Crystal; Space group; System; Theory; Remark; Result
Co; P6_3/mmc; free-standing [0001] NW (diameter 1.05 nm), 33 atoms/cell, 300 K, I ∥ wire axis; r2SCAN on rescaled PBEsol geometries; "not checked against measurements; a lower magnetic state may have been missed; the k-mesh may miscount a channel"; "ballistic conductance G_b with E_F shifted by -0.2 eV 8.20 G₀; ballistic conductance G_b with E_F shifted by -0.1 eV 9.04 G₀; ballistic conductance G_b with E_F shifted by +0.1 eV 10.1 G₀; ballistic conductance G_b with E_F shifted by +0.2 eV 10.5 G₀"
NiSi2; Fm-3m; free-standing [110] NW (diameter 1.02 nm), 24 atoms/cell, cell formula Ni8Si16, 300 K, I ∥ wire axis; RPBE on rescaled r2SCAN geometries; not checked against measurements; "ballistic conductance G_b with E_F shifted by -0.2 eV 5.94 G₀; ballistic conductance G_b with E_F shifted by -0.1 eV 6.17 G₀; ballistic conductance G_b with E_F shifted by +0.1 eV 6.28 G₀; ballistic conductance G_b with E_F shifted by +0.2 eV 7.13 G₀"
WSi2; I4/mmm; free-standing [001] NW (diameter 1.03 nm), 48 atoms/cell, cell formula W16Si32, 300 K, I ∥ wire axis; RPBE on rescaled r2SCAN geometries; not checked against measurements; "G_ball 6.13 G₀; conductance per unit cross-section in the ballistic limit 0.564 ×10¹⁵ S/m²; ballistic conductance per area normalized to the bulk value 3.96; conductivity ratio σ/σ_bulk assuming equal, constant relaxation times 2.21"
CoSi; P2_13; free-standing [110] NW (diameter 0.81 nm), 30 atoms/cell, cell formula Co15Si15, 300 K, I ∥ wire axis; r²SCAN; "not checked against measurements; magnetic here, unlike the bulk, perhaps spuriously"; "ballistic conductance G_b with E_F shifted by -0.2 eV 2.04 G₀; ballistic conductance G_b with E_F shifted by -0.1 eV 1.13 G₀; ballistic conductance G_b with E_F shifted by +0.1 eV 1.59 G₀; ballistic conductance G_b with E_F shifted by +0.2 eV 1.69 G₀"
Mo3Al; Pm-3n; free-standing [100] NW (diameter 0.79 nm), 16 atoms/cell, cell formula Al4Mo12, 300 K, I ∥ wire axis; RPBE on rescaled r2SCAN geometries; not checked against measurements; "ballistic conductance G_b with E_F shifted by -0.2 eV 5.31 G₀; ballistic conductance G_b with E_F shifted by -0.1 eV 6.18 G₀; ballistic conductance G_b with E_F shifted by +0.1 eV 7.05 G₀; ballistic conductance G_b with E_F shifted by +0.2 eV 6.20 G₀"
Ta; Im-3m; free-standing [111] NW (diameter 0.75 nm), 7 atoms/cell, 300 K, I ∥ wire axis; r²SCAN; "not checked against measurements; magnetic here, unlike the bulk, perhaps spuriously; functionals differ widely on its moments"; "ballistic conductance G_b with E_F shifted by -0.2 eV 4.85 G₀; ballistic conductance G_b with E_F shifted by -0.1 eV 5.92 G₀; ballistic conductance G_b with E_F shifted by +0.1 eV 5.30 G₀; ballistic conductance G_b with E_F shifted by +0.2 eV 6.34 G₀"
CoSi2; Fm-3m; free-standing [100] NW (diameter 0.85 nm), 24 atoms/cell, cell formula Co8Si16, 300 K, I ∥ wire axis; PBEsol on rescaled r2SCAN geometries; "not checked against measurements; functionals differ widely on its moments"; "G_ball 2.91 G₀; conductance per unit cross-section in the ballistic limit 0.400 ×10¹⁵ S/m²; ballistic conductance per area normalized to the bulk value 0.496; conductivity ratio σ/σ_bulk assuming equal, constant relaxation times 0.169"
W; Im-3m; free-standing [110] NW (diameter 0.8 nm), 14 atoms/cell, 300 K, I ∥ wire axis; r²SCAN; "not checked against measurements; magnetic here, unlike the bulk, perhaps spuriously; functionals differ widely on its moments; another spin state competes; the k-mesh may miscount a channel"; "ballistic conductance G_b with E_F shifted by -0.2 eV 7.46 G₀; ballistic conductance G_b with E_F shifted by -0.1 eV 6.16 G₀; ballistic conductance G_b with E_F shifted by +0.1 eV 5.84 G₀; ballistic conductance G_b with E_F shifted by +0.2 eV 6.07 G₀"
TiAl; P4/mmm; free-standing [001] NW (diameter 0.63 nm), indices of the four-atom cell, 8 atoms per repeat, as Al4Ti4, 300 K, current along the wire; PBEsol on rescaled r2SCAN geometries; not checked against measurements; "G_ball 2.76 G₀; conductance per unit cross-section in the ballistic limit 0.683 ×10¹⁵ S/m²; ballistic conductance per area normalized to the bulk value 0.921; conductivity ratio σ/σ_bulk assuming equal, constant relaxation times 0.750; ratio of majority-spin to total ballistic conductance 54 %"
Ru; P6_3/mmc; free-standing [2-1-10] NW (diameter 1.51 nm), 36 atoms/cell, 300 K, I ∥ wire axis; PBEsol on rescaled r2SCAN geometries; "not checked against measurements; functionals differ widely on its moments; its moments gain little, and may vanish with more k-points; the k-mesh may miscount a channel"; "G_ball 33.2 G₀; conductance per unit cross-section in the ballistic limit 1.45 ×10¹⁵ S/m²; ballistic conductance per area normalized to the bulk value 0.983; conductivity ratio σ/σ_bulk assuming equal, constant relaxation times 0.649"
CuAl2; I4/mcm; free-standing 0.95 nm diameter [110] nanowire, 42 atoms per repeat, as Al28Cu14, 300 K, current along the wire; r²SCAN; not checked against measurements; "ballistic conductance G_b with E_F shifted by -0.2 eV 3.72 G₀; ballistic conductance G_b with E_F shifted by -0.1 eV 4.37 G₀; ballistic conductance G_b with E_F shifted by +0.1 eV 4.03 G₀; ballistic conductance G_b with E_F shifted by +0.2 eV 3.37 G₀"
RhAl; Pm-3m; free-standing [100] NW (diameter 0.48 nm), 4 atoms/cell, cell formula Al2Rh2, 300 K, I ∥ wire axis; RPBE on rescaled r2SCAN geometries; not checked against measurements; "G_ball 2.03 G₀; conductance per unit cross-section in the ballistic limit 0.863 ×10¹⁵ S/m²; ballistic conductance per area normalized to the bulk value 1.80; conductivity ratio σ/σ_bulk assuming equal, constant relaxation times 1.58; ratio of majority-spin to total ballistic conductance 49 %"
Al; Fm-3m; free-standing 1.28 nm diameter [110] nanowire, 23 atoms per repeat, 300 K, current along the wire; RPBE on rescaled r2SCAN geometries; not checked against measurements; "G_ball 23.8 G₀; conductance per unit cross-section in the ballistic limit 1.38 ×10¹⁵ S/m²; ballistic conductance per area normalized to the bulk value 0.954; conductivity ratio σ/σ_bulk assuming equal, constant relaxation times 0.794"
Pd2Si; P-62m; free-standing [0001] NW (diameter 0.45 nm), 4 atoms/cell, cell formula Pd2Si2, 300 K, I ∥ wire axis; PBEsol + non-self-consistent spin-orbit coupling on rescaled r2SCAN geometries; "not checked against measurements; partly reconstructed from the ideal cut"; "ballistic conductance G_b with E_F shifted by -0.2 eV 0.546 G₀; ballistic conductance G_b with E_F shifted by -0.1 eV 0.0194 G₀; ballistic conductance G_b with E_F shifted by +0.1 eV 0.0422 G₀; ballistic conductance G_b with E_F shifted by +0.2 eV 1.14 G₀"
IrAl; Pm-3m; free-standing [111] NW (diameter 0.81 nm), 20 atoms/cell, cell formula Al10Ir10, 300 K, I ∥ wire axis; r²SCAN; "not checked against measurements; very sensitive to the Fermi level"; "G_ball 2.77 G₀; conductance per unit cross-section in the ballistic limit 0.414 ×10¹⁵ S/m²; ballistic conductance per area normalized to the bulk value 1.35; conductivity ratio σ/σ_bulk assuming equal, constant relaxation times 0.432"
RhSi; P2_13; free-standing [110] NW (diameter 0.44 nm), 8 atoms/cell, cell formula Rh4Si4, 300 K, I ∥ wire axis; RPBE on rescaled r2SCAN geometries; "not checked against measurements; partly reconstructed from the ideal cut"; "ballistic conductance G_b with E_F shifted by -0.2 eV 1.09 G₀; ballistic conductance G_b with E_F shifted by -0.1 eV 1.26 G₀; ballistic conductance G_b with E_F shifted by +0.1 eV 1.00 G₀; ballistic conductance G_b with E_F shifted by +0.2 eV 0.987 G₀"